First-principles data

Crystal	Space group	Case	Method	Remark	Result
4H-SiC	P63mc	N on the C site, 4H, hex. C site, net charge +1, 1E+20 defects/cc, excl. free-carrier scattering	HSE06 (partly with r2SCAN force constants) + T-matrix and Boltzmann transport	the same calculation in r2SCAN missed its lab check on dopants that give free carriers; the defect's scattering is probably a little low	average phonon-defect scattering rate at 2 THz 0.0024 ns⁻¹; average phonon-defect scattering rate at 3 THz 0.013 ns⁻¹; average phonon-defect scattering rate at 4 THz 0.045 ns⁻¹; average phonon-defect scattering rate at 6 THz 0.29 ns⁻¹; average phonon-defect scattering rate at 8 THz 1.5 ns⁻¹; average phonon-defect scattering rate at 12 THz 9.3 ns⁻¹
cubic BAs	-	P on the B site, defect charge +1, spin moment 1 μB, 1×10²⁰ defects per cm³, phonon-electron scattering not included	HSE06 (partly with r2SCAN force constants) + T-matrix and Boltzmann transport	the same calculation in r2SCAN missed its lab check on dopants that give free carriers; leaves out scattering by the defect's spin or reorientation; rough, as its electronic state depends on the k-points	average phonon-defect scattering rate at 1.5 THz 5.8 ns⁻¹; average phonon-defect scattering rate at 2 THz 55 ns⁻¹; average phonon-defect scattering rate at 3 THz 160 ns⁻¹; average phonon-defect scattering rate at 4 THz 72 ns⁻¹; average phonon-defect scattering rate at 6 THz 57 ns⁻¹; average phonon-defect scattering rate at 8 THz 56 ns⁻¹
c-In2O3	-	Se on the O site, charge q = 0, n_def = 1×10²⁰ cm⁻³	r2SCAN + T-matrix and Boltzmann transport	this method missed its lab check	average phonon-defect scattering rate at 0.5 THz 0.048 ns⁻¹; average phonon-defect scattering rate at 1 THz 0.87 ns⁻¹; average phonon-defect scattering rate at 1.5 THz 7.9 ns⁻¹; average phonon-defect scattering rate at 2 THz 68 ns⁻¹; average phonon-defect scattering rate at 3 THz 95 ns⁻¹; average phonon-defect scattering rate at 4 THz 85 ns⁻¹
B1 MgO	-	Pb on the Mg site, charge q = 0, n_def = 1×10²⁰ cm⁻³	HSE06 (partly with r2SCAN force constants) + T-matrix and Boltzmann transport	the same calculation in r2SCAN missed its lab check	average phonon-defect scattering rate at 2 THz 15 ns⁻¹; average phonon-defect scattering rate at 3 THz 740 ns⁻¹; average phonon-defect scattering rate at 4 THz 96 ns⁻¹; average phonon-defect scattering rate at 6 THz 76 ns⁻¹; average phonon-defect scattering rate at 8 THz 140 ns⁻¹; average phonon-defect scattering rate at 12 THz 200 ns⁻¹
wurtzite AlN	-	Zn on the Al site, -1 charge state, 1 × 10²⁰ defects per cm³, excluding phonon scattering by free carriers	r2SCAN + T-matrix and Boltzmann transport	this method missed its lab check on dopants that give free carriers; the defect's scattering is probably a little low	average phonon-defect scattering rate at 2 THz 0.44 ns⁻¹; average phonon-defect scattering rate at 3 THz 4.2 ns⁻¹; average phonon-defect scattering rate at 4 THz 50 ns⁻¹; average phonon-defect scattering rate at 6 THz 120 ns⁻¹; average phonon-defect scattering rate at 8 THz 74 ns⁻¹; average phonon-defect scattering rate at 12 THz 95 ns⁻¹
Si-I	-	substitutional Mg impurity, -2 charge state, 1 × 10²⁰ defects per cm³, excluding phonon scattering by free carriers	PBEsol (partly with r2SCAN force constants) + T-matrix and Boltzmann transport	the same calculation in r2SCAN missed its lab check on dopants that give free carriers	average phonon-defect scattering rate at 1 THz 0.32 ns⁻¹; average phonon-defect scattering rate at 1.5 THz 1.9 ns⁻¹; average phonon-defect scattering rate at 2 THz 10 ns⁻¹; average phonon-defect scattering rate at 3 THz 210 ns⁻¹; average phonon-defect scattering rate at 4 THz 150 ns⁻¹; average phonon-defect scattering rate at 6 THz 100 ns⁻¹
zinc-blende GeSi	F-43m	Be on Ge's site, ordered model, charge -2, no free-carrier scattering, 1e20 defects/cm³	PBEsol (partly with r2SCAN force constants) + T-matrix and Boltzmann transport	the same calculation in r2SCAN missed its lab check on dopants that give free carriers; from a small supercell, whose images affect the defect strongly; the real, disordered material conducts heat much less well	average phonon-defect scattering rate at 0.5 THz 0.013 ns⁻¹; average phonon-defect scattering rate at 1 THz 0.21 ns⁻¹; average phonon-defect scattering rate at 1.5 THz 1.0 ns⁻¹; average phonon-defect scattering rate at 2 THz 4.0 ns⁻¹; average phonon-defect scattering rate at 3 THz 32 ns⁻¹; average phonon-defect scattering rate at 4 THz 63 ns⁻¹
zinc-blende InAs	-	Sb on the As site, charge q = 0, n_def = 1×10²⁰ cm⁻³	PBEsol (partly with r2SCAN force constants) + T-matrix and Boltzmann transport	the same calculation in r2SCAN missed its lab check; the host's gap nearly or wholly closes in this functional	average phonon-defect scattering rate at 0.5 THz 0.023 ns⁻¹; average phonon-defect scattering rate at 1 THz 1.7 ns⁻¹; average phonon-defect scattering rate at 1.5 THz 24 ns⁻¹; average phonon-defect scattering rate at 2 THz 14 ns⁻¹
zinc-blende GaAs	F-43m	Fe on Ga's site, neutral, 5 unpaired electrons, 1e20 defects/cm³	r2SCAN + T-matrix and Boltzmann transport	this method missed its lab check; leaves out scattering by the defect's spin or reorientation; the change in the bonds probably reaches beyond the atoms calculated	average phonon-defect scattering rate at 0.5 THz 0.015 ns⁻¹; average phonon-defect scattering rate at 1 THz 0.28 ns⁻¹; average phonon-defect scattering rate at 1.5 THz 1.8 ns⁻¹; average phonon-defect scattering rate at 2 THz 8.3 ns⁻¹; average phonon-defect scattering rate at 3 THz 16 ns⁻¹; average phonon-defect scattering rate at 4 THz 2.8 ns⁻¹
BN	F-43m	interstitial O, charge -2, no free-carrier scattering, 1e20 defects/cm³	HSE06 (partly with r2SCAN force constants) + T-matrix and Boltzmann transport	the same calculation in r2SCAN missed its lab check on dopants that give free carriers; the defect's scattering is probably a little low	average phonon-defect scattering rate at 3 THz 0.89 ns⁻¹; average phonon-defect scattering rate at 4 THz 3.0 ns⁻¹; average phonon-defect scattering rate at 6 THz 18 ns⁻¹; average phonon-defect scattering rate at 8 THz 81 ns⁻¹; average phonon-defect scattering rate at 12 THz 250 ns⁻¹; average phonon-defect scattering rate at 16 THz 230 ns⁻¹
tetragonal GeO2	-	Sb on the Ge site, +1 charge state, 1 × 10²⁰ defects per cm³, excluding phonon scattering by free carriers	HSE06 (partly with r2SCAN force constants) + T-matrix and Boltzmann transport	the same calculation in r2SCAN missed its lab check on dopants that give free carriers; the defect's scattering is probably a little low	average phonon-defect scattering rate at 1.5 THz 0.13 ns⁻¹; average phonon-defect scattering rate at 2 THz 0.41 ns⁻¹; average phonon-defect scattering rate at 3 THz 2.5 ns⁻¹; average phonon-defect scattering rate at 4 THz 22 ns⁻¹; average phonon-defect scattering rate at 6 THz 27 ns⁻¹; average phonon-defect scattering rate at 8 THz 22 ns⁻¹
zinc-blende BP	F-43m	As on B's site, neutral, 1e20 defects/cm³	PBEsol (partly with r2SCAN force constants) + T-matrix and Boltzmann transport	the same calculation in r2SCAN missed its lab check; rough, as its electronic state depends on the k-points	average phonon-defect scattering rate at 1.5 THz 0.51 ns⁻¹; average phonon-defect scattering rate at 2 THz 2.4 ns⁻¹; average phonon-defect scattering rate at 3 THz 220 ns⁻¹; average phonon-defect scattering rate at 4 THz 110 ns⁻¹; average phonon-defect scattering rate at 6 THz 78 ns⁻¹; average phonon-defect scattering rate at 8 THz 110 ns⁻¹
GaInZnO4	R3m	Au on the Ga site, ordered host, 1×10²⁰ defects per cm³ in charge state 0	HSE06 (partly with r2SCAN force constants) + T-matrix and Boltzmann transport	the same calculation in r2SCAN missed its lab check; the real, disordered material conducts heat much less well	average phonon-defect scattering rate at 0.5 THz 0.035 ns⁻¹; average phonon-defect scattering rate at 1 THz 0.83 ns⁻¹; average phonon-defect scattering rate at 1.5 THz 38 ns⁻¹; average phonon-defect scattering rate at 2 THz 40 ns⁻¹; average phonon-defect scattering rate at 3 THz 57 ns⁻¹; average phonon-defect scattering rate at 4 THz 67 ns⁻¹
zincite (ZnO)	-	In on the Zn site, +1 charge state, 1 × 10²⁰ defects per cm³, excluding phonon scattering by free carriers	r2SCAN + T-matrix and Boltzmann transport	this method missed its lab check on dopants that give free carriers; the defect's scattering is probably a little low; the longest shear waves are probably too slow	average phonon-defect scattering rate at 0.5 THz 0.024 ns⁻¹; average phonon-defect scattering rate at 1 THz 0.42 ns⁻¹
alpha-Ga2O3	R-3c	Ta on Ga's site, charge +2, no free-carrier scattering, 1e20 defects/cm³	PBEsol (partly with r2SCAN force constants) + T-matrix and Boltzmann transport	the same calculation in r2SCAN missed its lab check on dopants that give free carriers; the defect's scattering is probably a little low	average phonon-defect scattering rate at 1.5 THz 3.1 ns⁻¹; average phonon-defect scattering rate at 2 THz 20 ns⁻¹; average phonon-defect scattering rate at 3 THz 170 ns⁻¹; average phonon-defect scattering rate at 4 THz 93 ns⁻¹; average phonon-defect scattering rate at 6 THz 110 ns⁻¹; average phonon-defect scattering rate at 8 THz 140 ns⁻¹
monoclinic ZrO2	P21/c	Ga on Zr's site, charge -1, no free-carrier scattering, 1e20 defects/cm³	HSE06 (partly with r2SCAN force constants) + T-matrix and Boltzmann transport	the same calculation in r2SCAN missed its lab check on dopants that give free carriers; the defect's scattering is probably a little low; the host's anharmonic force constants fit less well than usual	average phonon-defect scattering rate at 1.5 THz 1.9 ns⁻¹; average phonon-defect scattering rate at 2 THz 7.5 ns⁻¹; average phonon-defect scattering rate at 3 THz 84 ns⁻¹; average phonon-defect scattering rate at 4 THz 94 ns⁻¹; average phonon-defect scattering rate at 6 THz 80 ns⁻¹; average phonon-defect scattering rate at 8 THz 110 ns⁻¹